Simulation summary

compound & case & theory & remark & electronic energy of reaction [eV] & thermodynamic driving force as ΔG of reaction at 200 °C, each gas at 1 bar [eV] & thermodynamic driving force as ΔG of reaction at 300 °C, each gas at 1 bar [eV] & thermodynamic driving force as ΔG of reaction at 400 °C, each gas at 1 bar [eV] \\
\hline
reaction Hf(CH3O)(MeCp)2(CH3)(g) + SiH3CH3(g) → HfSi(s) + 2 cyclo[C(CH2)CHCHCHCH](g) + HCHO(g) + 2 H2(g) + 2 CH4(g) & - & RPBE//rev-vdW-DF2 & this method missed its lab check, putting depositions too far uphill & 3.67 & 0.07 & -0.59 & -1.24 \\
reaction RuCp2(g) + 15/2 O3(g) → Ru(s) + 10 CO2(g) + 5/2 H2(g) + 5/2 H2O(g) & - & rev-vdW-DF2 & this method missed its lab check, putting depositions too far uphill & -56.53 & -60.71 & -61.57 & -62.43 \\
the reaction Pt(acac)2(g) + 3/2 SiH(CH3)3(g) → Pt(s) + 3/2 SiH3OC(CH3)(CHC(CH3)(O))(g) + 1/2 CH3C(CH2)OH(g) + 5/2 C2H4(g) + 1/2 HCHO(g) & acac: acetylacetonate & r2SCAN+rVV10//rev-vdW-DF2 & this method missed its lab check, putting depositions too far uphill & 3.61 & 1.41 & 1.02 & 0.63 \\
reaction Cu(P(CH3)3)(acac)(g) + 7/2 O3(g) → Cu(s) + CH3C(O)CHCO(g) + P(CH3)3(g) + CO2(g) + 7/2 O2(g) + 3/2 H2O(g) & acac: acetylacetonate & RPBE//rev-vdW-DF2 & this method missed its lab check, putting depositions too far uphill & -11.07 & -13.65 & -14.17 & -14.69 \\
reaction Cu(hfac)2(g) + 2 Al(C2H5)3(g) → CuAl2(s) + 3/2 CF3CHCHC(CF3)O(g) + 6 C2H4(g) + 5/2 CO(g) + H2(g) + 3 HF(g) & hfac: hexafluoroacetylacetonate & r2SCAN+rVV10//rev-vdW-DF2 & this method missed its lab check, putting depositions too far uphill & 6.78 & -1.81 & -3.43 & -5.02 \\
TiSi2(s) formation via TiF4(g) + 12 SiH2I2(g) → TiSi2(s) + 6 SiI4(g) + 4 SiH3F(g) + 6 H2(g) & - & optB88-vdW//rev-vdW-DF2 & this method missed its lab check, putting depositions too far uphill & -0.40 & -1.04 & -1.14 & -1.26 \\
reaction Ni(Me-amd)2(g) + 1/3 Si3H8(g) → NiSi(s) + 2 CH3NC(CH3)NCH2(g) + 7/3 H2(g) & Me-amd: N,N'-dimethylacetamidinate & r2SCAN+rVV10//rev-vdW-DF2 & this method missed its lab check, putting depositions too far uphill & 0.93 & -1.26 & -1.64 & -2.03 \\
reaction 3 Al(C2H5)3(g) + Ni(CH2CHCH2)2(g) → NiAl(s) + 2 Al(CH2CHCH2)(C2H5)2(g) + 5 C2H4(g) + 5/2 H2(g) & - & rev-vdW-DF2 & this method missed its lab check, putting depositions too far uphill & 2.23 & -1.73 & -2.42 & -3.11 \\
reaction Ni(EtCp)2(g) + 14 H2O2(g) → Ni(s) + 14 CO2(g) + 23 H2(g) & - & r2SCAN+rVV10//rev-vdW-DF2 & this method missed its lab check, putting depositions too far uphill & -34.90 & -51.40 & -53.94 & -56.50 \\
Rh(s) growth from the gas-phase reactants Rh(CH2CHCH2)(CO)2 + 3 HCOOH with 8 CO and 11/2 H2 as gaseous by-products & - & optB88-vdW//rev-vdW-DF2 & this method missed its lab check, putting depositions too far uphill & 7.89 & 0.33 & -0.95 & -2.22 \\
overall reaction WCl5(g) + (5/2) Al(CH3)3(g) → W(s) + (5/2) Al(CH3)Cl2(g) + (5/2) C2H6(g) & - & RPBE//rev-vdW-DF2 & this method missed its lab check, putting depositions too far uphill & -6.22 & -6.51 & -6.60 & -6.69 \\
reaction Sc(N(CH3)2)3(g) + 3/2 Si2Cl6(g) → ScSi(s) + 2 SiCl4(g) + 3 CH3NCH2(g) + H2(g) + HCl(g) & - & optB88-vdW//rev-vdW-DF2 & this method missed its lab check, putting depositions too far uphill & 3.63 & 0.25 & -0.34 & -0.94 \\
the reaction Co(CH2CHCH2)(CO)3(g) + Si2Cl6(g) + 2 H2(g) → CoSi2(s) + 3/2 C2H2(g) + 3 CO(g) + 6 HCl(g) & - & r2SCAN+rVV10//rev-vdW-DF2 & this method missed its lab check, putting depositions too far uphill & 9.44 & 4.47 & 3.54 & 2.62 \\
reaction Ti(CH3)2Cp2(g) + SiCl4(g) → TiSi(s) + 6 C2H2(g) + 4 HCl(g) & - & rev-vdW-DF2 & this method missed its lab check, putting depositions too far uphill & 16.97 & 10.09 & 8.84 & 7.58 \\
reaction 2 Mo((CH3)3CN)2(N(CH3)2)2(g) + 12 (CH3)3CNH2(g) → Mo2N(s) + 24 CH3CH2CH3(g) + 19/2 N2(g) & - & r2SCAN+rVV10//rev-vdW-DF2 & this method missed its lab check, putting depositions too far uphill & -4.17 & -20.10 & -23.08 & -26.01 \\
reaction 49/13 ZrAl3(s) + Zr(N(CH3)2)3Cp(g) → 27/13 Al4C3(s) + 3 AlN(s) + 62/13 ZrC(s) + 23/2 H2(g) & - & rev-vdW-DF2 & this method missed its lab check, putting depositions too far uphill & -9.28 & -16.95 & -17.99 & -19.06 \\
reaction 5 MoH2Cp2(g) + 3 SiCl4(g) + 11 H2(g) → Mo5Si3(s) + 5 CpH(g) + 15/2 C2H4(g) + 5 C2H2(g) + 12 HCl(g) & - & r2SCAN+rVV10//rev-vdW-DF2 & this method missed its lab check, putting depositions too far uphill & 18.25 & 9.14 & 7.10 & 5.11 \\
reaction 2 Ni(acac)2(g) + 7 AlH3(N(CH3)3)(g) → Ni2Al3(s) + 4 AlH2(acac)(g) + 7 N(CH3)3(g) + 13/2 H2(g) & acac: acetylacetonate & rev-vdW-DF2 & this method missed its lab check, putting depositions too far uphill & -8.35 & -14.06 & -15.15 & -16.24 \\
the reaction Ni(dmap)2(g) + 2/3 Si3H8(g) → NiSi2(s) + Hdmap(g) + CH3N(CH3)CH2C(CH3)O(g) + 8/3 H2(g) & Hdmap: 1-dimethylamino-2-propanol, dmap: 1-dimethylamino-2-propoxide & optB88-vdW//rev-vdW-DF2 & this method missed its lab check, putting depositions too far uphill & -0.98 & -3.21 & -3.63 & -4.06 \\
5 TiCl4 (g) + 13 SiH3CH3 (g) → Ti5Si3 (s) + 10 SiCl2 (g) + 13 H2 (g) + 13 CH4 (g) & - & RPBE//rev-vdW-DF2 & this method missed its lab check, putting depositions too far uphill & 12.26 & 1.73 & -0.40 & -2.52 \\
reaction 1/2 [RuCl2(CO)3]2(g) + 7 AlH3(N(CH3)3)(g) → RuAl6(s) + AlHCl2(g) + 7 N(CH3)3(g) + 3 CO(g) + 10 H2(g) & - & RPBE//rev-vdW-DF2 & this method missed its lab check, putting depositions too far uphill & -2.64 & -11.44 & -13.13 & -14.83 \\
reaction 7 AlH3(N(CH3)3)(g) + 4 Ti(CH3)Cl3(g) → Al3Ti(s) + 3 TiCl4(g) + 4 AlH2(CH3)(g) + 7 N(CH3)3(g) + 13/2 H2(g) & - & RPBE//rev-vdW-DF2 & this method missed its lab check, putting depositions too far uphill & 0.48 & -5.88 & -7.09 & -8.30 \\
reaction Mo(PhMe)2(g) + 3 H2(g) → Mo(s) + PhMe(g) + 7/2 C2H4(g) & - & r2SCAN+rVV10//rev-vdW-DF2 & this method missed its lab check, putting depositions too far uphill & -0.07 & -0.82 & -1.05 & -1.26 \\
the reaction CoH(PF3)4(g) + 4/3 O3(g) → Co(s) + 4 POF3(g) + 1/2 H2(g) & - & optB88-vdW//rev-vdW-DF2 & this method missed its lab check, putting depositions too far uphill & -10.83 & -12.17 & -12.44 & -12.70 \\